DFT results

hydrogenated amorphous silicon carbonitride (SiCN:H) with 21% H (modelled as Si46N32C26H28), reaction Si-H + HCl → Si-Cl + H2 of one molecule with one Si-H bond, at one 1.49 Å bond picked for a low transition state and for a low product, with the attacked Si bonded to 1 H, 2 N and 1 C, and the leaving H to 1 Si; r2SCAN+rVV10 (remark: the glass is a bond-switching model; this glass's gap and easiest reactions may be those of defects); zero-point energy correction to the pre-reaction complex energy (relative to the free gas and the empty glass): 0.04 eV; zero-point energy correction to the transition-state energy relative to the free gas and the empty glass: 0.01 eV; change in zero-point energy on reaction, from the free gas and the empty glass to the reacted glass and the free by-product: -0.09 eV
a-SiC:H with 42 at.% H (modeled as Si40C44H60), reaction Si-C + CH3OH → Si-OCH3 + H-C of one molecule with one Si-C bond, at one 1.88 Å bond picked as typical, with the attacked Si bonded to 3 C and 1 Si, and the leaving C to 2 H and 2 Si at angles of 101°, 113° and 116° to the bond; r2SCAN+rVV10 (remark: the glass is a bond-switching model); zero-point energy correction to the pre-reaction complex energy (relative to the free gas and the empty glass): 0.07 eV; zero-point energy correction to the transition-state energy relative to the free gas and the empty glass: -0.04 eV; ZPE correction to the reaction energy (from the gas-phase molecule and pristine glass): 0.11 eV